Relaxed structures from a DFT study of the aqueous cleavage of the Si-N bond of Si(NH2)F2-N(SiH3)2 (a cluster model of silicon nitride) by F⁻ with NH4⁺; 3 further explicit waters, its parts already together

They can include metastable forms and fragments. Learned potentials proposed many of the starting structures.

The reactants' complex (3 F, 18 H, 3 N, 3 O and 3 Si atoms, singlet), relaxed in B3LYP-D4 in a continuum of water:
30
pbc="F F F"
N 1.158 -0.313 1.604
Si 0.885 -1.681 0.696
F 1.345 -2.942 1.588
F 1.84 -1.859 -0.608
N -0.694 -1.846 0.084
Si -0.976 -2.494 -1.532
Si -2.113 -1.466 1.055
F 0.325 2.317 0.851
N -0.744 1.657 -1.453
O 2.643 2.326 -0.384
O 1.758 0.62 -2.355
O -1.469 2.15 2.765
H 0.838 0.622 1.323
H 1.897 -0.281 2.304
H -0.452 -1.581 -2.572
H -0.343 -3.825 -1.685
H -2.445 -2.615 -1.684
H -2.811 -0.281 0.499
H -3.049 -2.615 1.041
H -1.682 -1.189 2.442
H 0.048 1.168 -1.924
H -1.008 2.484 -1.997
H -1.556 1.038 -1.379
H -0.406 1.947 -0.487
H 1.804 2.362 0.149
H 3.303 1.942 0.212
H 1.892 -0.29 -2.047
H 2.182 1.185 -1.662
H -0.786 2.212 2.048
H -1.382 1.248 3.107

The products' complex (3 F, 18 H, 3 N, 3 O and 3 Si atoms, singlet), relaxed in B3LYP-D4 in a continuum of water:
30
pbc="F F F"
N 0.259 -2.197 0.39
Si 1.434 -0.606 0.431
F 0.198 0.201 -0.437
F 0.626 -0.188 1.903
N -2.256 0.124 1.331
Si -2.844 0.27 -0.282
Si -3.073 -0.264 2.796
F 2.525 -1.574 1.327
N 1.738 2.472 -1.535
O 2.435 0.826 0.53
O 2.128 -1.111 -1.086
O 1.862 0.291 -3.336
H 0.795 -3.051 0.221
H -0.442 -2.132 -0.354
H -4.328 0.288 -0.205
H -2.454 -0.865 -1.162
H -2.394 1.524 -0.937
H -2.732 -1.624 3.3
H -2.722 0.693 3.88
H -4.535 -0.207 2.552
H 1.724 1.803 -2.337
H 2.994 -1.526 -0.982
H 2.402 3.23 -1.717
H 0.803 2.866 -1.401
H -0.251 -2.33 1.267
H -1.233 0.157 1.416
H 2.021 1.92 -0.674
H 2.352 1.269 1.386
H 1.941 -0.289 -2.526
H 1.029 0.03 -3.757

An intermediate (3 F, 18 H, 3 N, 3 O and 3 Si atoms, singlet), relaxed in B3LYP-D4 in a continuum of water:
30
pbc="F F F"
N 0.446 0.556 -1.435
Si 0.809 -0.709 -0.297
F -0.901 -0.916 -0.002
F 2.492 -0.437 -0.505
N 0.978 -2.415 -0.658
Si -0.436 -3.436 -0.656
Si 2.561 -3.041 -1.034
F 0.967 -0.276 1.293
N -0.213 2.048 2.49
O -2.512 0.793 1.439
O 0.153 2.989 -0.135
O -2.601 3.062 -0.165
H -0.469 0.527 -1.881
H 0.326 2.125 -0.619
H -1.074 -3.558 0.678
H -1.463 -3.013 -1.641
H -0.005 -4.803 -1.048
H 3.527 -2.904 0.085
H 3.156 -2.438 -2.254
H 2.421 -4.496 -1.301
H -0.32 2.698 3.275
H 0.498 1.342 2.706
H -1.118 1.562 2.279
H 0.067 2.554 1.621
H -2.003 0.14 0.916
H -2.657 1.547 0.82
H 1.163 0.76 -2.129
H 0.75 3.645 -0.524
H -2.92 2.955 -1.074
H -1.62 3.136 -0.244

An intermediate (3 F, 18 H, 3 N, 3 O and 3 Si atoms, singlet), relaxed in B3LYP-D4 in a continuum of water:
30
pbc="F F F"
N 2.105 0.217 -2.5
Si 1.148 0.772 -0.856
F 2.676 0.79 -0.077
F -0.293 0.76 -1.796
N 0.899 -0.987 -0.413
Si -0.552 -1.773 -0.902
Si 2.14 -1.8 0.461
F 1.438 2.386 -1.381
N -2.411 1.698 0.094
O -0.518 -0.039 2.7
O 0.296 1.38 0.565
O -3.196 -0.032 2.196
H 2.914 -0.374 -2.291
H -2.242 -0.097 2.46
H -1.793 -1.116 -0.417
H -0.686 -1.931 -2.377
H -0.572 -3.152 -0.339
H 3.44 -1.855 -0.265
H 1.732 -3.215 0.681
H 2.41 -1.235 1.811
H -0.146 0.426 1.902
H -1.365 1.626 0.216
H -2.714 2.672 0.188
H -2.665 1.352 -0.836
H 2.451 1.019 -3.034
H -2.864 1.111 0.831
H 0.609 2.254 0.837
H -0.097 -0.911 2.715
H 1.498 -0.32 -3.125
H -3.642 0.375 2.954

An intermediate (3 F, 18 H, 3 N, 3 O and 3 Si atoms, singlet), relaxed in B3LYP-D4 in a continuum of water:
30
pbc="F F F"
N 1.094 0.157 -1.047
Si 0.837 0.036 0.778
F 2.539 -0.103 0.964
F -0.827 0.261 0.465
N 0.568 -1.544 1.456
Si -1.072 -2.116 1.657
Si 1.94 -2.527 1.912
F -0.112 2.365 -2.035
N -0.891 3.294 0.267
O -0.756 -1.598 -2.419
O 0.823 1.475 1.633
O -1.986 0.801 -2.912
H 0.548 -0.582 -1.54
H -2.143 1 -3.847
H -1.897 -1.215 2.497
H -1.77 -2.339 0.365
H -1.01 -3.428 2.349
H 2.839 -2.817 0.768
H 1.416 -3.83 2.396
H 2.738 -1.939 3.016
H -1.266 -2.032 -1.718
H -0.622 2.974 -0.717
H -0.724 4.298 0.379
H -1.881 3.098 0.444
H 2.073 0.07 -1.332
H -0.307 2.757 0.939
H 1.686 1.756 1.972
H -1.271 -0.779 -2.636
H 0.713 1.06 -1.436
H -1.28 1.446 -2.618

An intermediate (3 F, 18 H, 3 N, 3 O and 3 Si atoms, singlet), relaxed in B3LYP-D4 in a continuum of water:
30
pbc="F F F"
N -1.15 -1.754 1.684
Si -0.755 -0.267 0.525
F 0.271 -1.243 -0.392
F -2.066 -0.721 -0.454
N -0.417 1.232 -0.695
Si 1.271 1.848 -0.589
Si -1.667 2.522 -0.663
F -1.802 0.717 1.45
N -0.527 0.313 -3.395
O 2.768 -1.3 1.903
O 0.599 0.2 1.514
O 1.195 -3.554 1.999
H -1.958 -2.291 1.358
H 1.845 -2.811 1.929
H 1.444 2.708 -1.788
H 2.25 0.751 -0.662
H 1.433 2.7 0.605
H -1.407 3.382 -1.844
H -1.505 3.336 0.558
H -3.015 1.941 -0.778
H -0.484 0.83 -1.685
H 0.101 -0.481 -3.541
H -0.251 1.033 -4.067
H 1.988 -0.704 1.734
H -0.356 -2.415 1.761
H -1.461 0 -3.668
H 0.367 0.776 2.254
H 3.322 -1.221 1.112
H -1.37 -1.444 2.635
H 1.336 -4.084 1.2

An intermediate (3 F, 18 H, 3 N, 3 O and 3 Si atoms, singlet), relaxed in B3LYP-D4 in a continuum of water:
30
pbc="F F F"
N 1.927 -0.925 -0.02
Si 1.359 -0.051 1.502
F 1.148 -1.584 2.213
F 1.693 1.413 0.709
N -0.31 0.361 1.717
Si -1.364 -0.756 2.561
Si -0.902 1.889 1.097
F 2.521 0.286 2.601
N -2.892 -0.842 -0.907
O 3.355 0.611 -2.037
O -0.321 -1.147 -1.701
O 0.765 1.109 -2.835
H 2.359 -1.834 0.173
H 0.4 1.857 -2.337
H -2.705 -0.125 2.639
H -1.526 -2.045 1.849
H -0.917 -1.019 3.949
H -0.739 2.014 -0.37
H -2.357 1.947 1.382
H -0.273 3.059 1.757
H 2.462 0.881 -2.367
H -3.143 0.09 -0.57
H -3.166 -1.502 -0.175
H -1.281 -1.031 -1.383
H 1.089 -1.115 -0.624
H -3.502 -1.03 -1.707
H -0.338 -1.889 -2.325
H 3.766 1.431 -1.725
H 2.571 -0.37 -0.619
H 0.325 0.313 -2.445

An intermediate (3 F, 18 H, 3 N, 3 O and 3 Si atoms, singlet), relaxed in B3LYP-D4 in a continuum of water:
30
pbc="F F F"
N 1.142 -0.634 -2.55
Si 0.916 -0.064 -0.688
F 2.317 -0.953 -0.308
F -0.459 0.855 -1.208
N -0.151 -1.488 -0.326
Si -1.824 -1.429 -0.746
Si 0.558 -2.887 0.397
F 1.888 1.282 -1.07
N -1.003 -0.126 2.647
O -0.793 3.514 -0.738
O 0.792 0.581 0.993
O 1.005 3.241 1.308
H 0.278 -0.543 -3.091
H 0.609 3.532 2.144
H -2.61 -0.417 0.01
H -2.053 -1.176 -2.195
H -2.443 -2.749 -0.448
H 1.506 -3.613 -0.493
H -0.523 -3.854 0.732
H 1.269 -2.597 1.67
H -0.001 0.251 1.686
H -0.933 -1.112 2.908
H -0.931 0.419 3.51
H -0.689 2.575 -1.005
H 1.425 -1.616 -2.609
H -1.945 0.021 2.275
H 0.927 1.56 1.12
H -0.476 4.029 -1.496
H 1.856 -0.086 -3.038
H 0.348 3.482 0.609
